DFT results

When the gas-phase dissociation AlCl3(PH3)⁺ (in loosely held pieces) → AlCl3⁺ + PH3 is calculated with ωB97M-V//ωB97X-D3(BJ) (remark: not checked against measurements; DFT may falsely share the charge between the ion's pieces), the dissociation energy at 0 K is 2.20 eV. We ran ωB97M-V//ωB97X-D3(BJ) on the gas-phase dissociation NSi2H6⁺ (rearranged) → SiH3N + SiH3⁺ (parent molecule: disilylaminyl radical) (remark: not checked against measurements) and found that its dissociation energy at 0 K is 6.31 eV. When the gas-phase dissociation MoH2F2⁺ (rearranged) → MoHF2 + H⁺ is calculated with ωB97M-V//ωB97X-D3(BJ) (remark: not checked against measurements), the dissociation energy at 0 K is 7.15 eV. We ran ωB97M-V//ωB97X-D3(BJ) on loss of F⁻ from gaseous IrOF4⁻ to give IrOF3 (remark: not checked against measurements) and found that its dissociation energy at 0 K is 3.81 eV.